Computed values

DFT-PBE gives Pb3HfTi2O9 (space group No. 65) (remark: doubtful) a hole effective mass (harmonic mean over directions) of 0.463 m_e.
MACE-MPA-0 (machine-learned potential) predicts that MnRuCo2Pt2Ni2 (space group No. 123) has a polycrystalline shear modulus in the Voigt-Reuss-Hill approximation of 101.3 GPa, a polycrystalline Young's modulus (Hill) of 261.7 GPa, a C11 of 313.5 GPa, a C12 of 170.2 GPa, a C13 of 162.8 GPa and a C33 of 275.7 GPa.
DFT-PBE gives Co2Ni2CuPd (space group No. 156) a net magnetization of 0.83 Bohr magnetons per atom.
DFT-PBE gives ordered Zn0.25Cd0.75O (space group No. 215) ((111) in-plane biaxial strain of +0.5%) a lattice parameter a of 5.018 Å, a density ρ of 6.133 g/cm3, an average nearest-neighbor distance ⟨dNN⟩ of 2.096 Å, a d_min(Zn–first shell) of 2.015 Å, a longest Zn bond length in the first coordination shell of 2.017 Å and an εzz (z normal to the (111) plane) of -0.522 %.
PBE+D3(BJ) gives AlBiO3 (space group No. 148) ((0001) in-plane biaxial strain of -1.2%) a lowest zone-center optical phonon frequency (negative if imaginary) of 107.0 cm^-1.
rVV10 predicts that a sheet of Sn2Ge2SSe3 (+1% biaxial strain in its plane) (remark: doubtful) has a valence band maximum below the vacuum level of 4.32 eV.
MACE-MPA-0 (machine-learned potential) gives Fe3Co4Pd5 (space group No. 47) a cell volume per atom of 13.4 A^3/atom.
DFT-PBEsol gives NaSr2SiI (space group No. 99) (+1% axial strain in the [001] direction) (remark: without LO-TO splitting) a top zone-centre optical mode of 265 cm^-1.
DFT-PBE gives Pb3Be3S2Se4 (space group No. 99) a cell volume per atom of 23.7 A^3/atom.
PET-MAD-S 1.6 (machine-learned potential) predicts that Li4CuF5 (space group R-3m) has a formation enthalpy of -2.75 eV per atom.
DFT-PBEsol predicts that Zr2CN (space group No. 123) (at a pressure of 8 GPa) has an electronic DOS in a window of about ±0.2 eV centered on the Fermi energy of 0.245 states/eV per atom and a Fermi-surface average of vF of 8.140 10⁵ m/s.
rev-vdW-DF2 gives Pb3SiC2 (space group No. 156) a formation enthalpy of 0.79 eV per atom.
PBE+D3(BJ) predicts that HfTaSe4 (space group No. 12) has a cell volume per atom of 22.4 A^3/atom.
DFT-PBEsol predicts that KGaGeO4 (space group No. 173) (at the lattice parameters of KGaSiO4) has an average nearest-neighbor distance ⟨dNN⟩ of 1.899 Å and an avg. NN distance at the Ge site (4 neighbors) of 1.742 Å.
DFT-PBE predicts that SnSrHf2O6 (space group No. 38) (remark: doubtful) has a hole effective mass (harmonic mean over directions) of 3.136 m_e.
rev-vdW-DF2 predicts that SnMgO2 (space group No. 99) has a lattice parameter a of 3.868 Å, a lattice constant c of 4.799 Å, a density ρ of 4.047 g/cm3 and an average nearest-neighbor distance ⟨dNN⟩ of 2.056 Å.
DFT-r2SCAN predicts that Ag5CuGe2 (space group Pmm2) (on the lattice of Ag5CuSn2) has an electronic DOS in a window of about ±0.2 eV centered on the Fermi energy of 0.276 states/eV per atom.
DFT-PBEsol predicts that La2PtTiO6 (space group P4/mmm) (at 6 GPa) has a cell volume per atom of 12.2 A^3/atom.
DFT-PBEsol gives ordered Ga0.5Al0.5N (space group No. 156) (+1% axial strain in the [0001] direction) a lattice parameter a of 3.141 Å, a lattice constant c of 10.28 Å, a density ρ of 4.715 g/cm3, an average nearest-neighbor distance ⟨dNN⟩ of 1.917 Å, a d_min(Al–first shell) of 1.907 Å and a longest Al bond length in the first coordination shell of 1.910 Å.
DFT-PBEsol gives PdNi2 (space group No. 71) a cell volume per atom of 11.9 A^3/atom.
DFT-PBEsol gives SrCaSn2O6 (space group No. 225) a computed direct band gap of 1.481 eV.
MEAM (force field) predicts that Ti4C3 (space group No. 160) (-2% axial strain in the [0001] direction) (remark: doubtful: it relaxed to a cell whose proportions differ from the given one's by over 8%) has an E_strain of 4.629 meV per atom and a stress along the uniaxial loading direction (positive for tension) of -6.198 GPa.
DFT-PBEsol predicts that NaAs (space group No. 123) (remark: doubtful) has an electronic DOS in a window of about ±0.2 eV centered on the Fermi energy of 0.295 states/eV per atom.
DFT-PBEsol predicts that CoAs6Te2 (space group No. 189) has a cell volume per atom of 21.3 A^3/atom.
DFT-PBEsol gives Ni4GeSi3 (space group R3) (-2.4% biaxial strain in the (0001) plane) a cell volume per atom of 11.3 A^3/atom.
GFN1-xTB (tight binding) predicts that In2Ga5AlN8 (space group No. 156) ((0001) in-plane biaxial strain of -0.8%) has a cell volume per atom of 13.7 A^3/atom.
PBE+D3(BJ) gives SbVBi2I2 (space group No. 187) a net magnetization of 0.41 Bohr magnetons per atom.
DFT-PBE gives In3Ag5O4 (space group C2/m) (on the lattice of In3Na5O4) an average nearest-neighbor distance ⟨dNN⟩ of 2.275 Å and a mean radius of the first coordination shell around the silver site of 2.296 Å.
AM05 predicts that TiTa2Si6 (space group No. 21) has an electronic DOS in a window of about ±0.2 eV centered on the Fermi energy of 0.234 states/eV per atom.
DFT-PBEsol gives YCuSe2 (space group No. 14) ((100) in-plane biaxial strain of -3%) a me* of 0.28 m_e.
DFT-PBEsol predicts that CaMgCl4 (space group No. 123) has a me* of 0.42 m_e.
DFT-r2SCAN gives PdFeTe2Se2 (space group No. 10) (remark: doubtful: it includes the strain energy of another functional's geometry) a formation enthalpy of -0.18 eV per atom.